DFT results

Formula	Functional	Remark	n-type Schottky barrier height [eV]	p-type Schottky barrier height [eV]
CoPt (001)/InP (100)	r²SCAN+rVV10 with HSE06 band edges	this method failed a lab check: a barrier's change between two metals on one substrate	0.73	0.65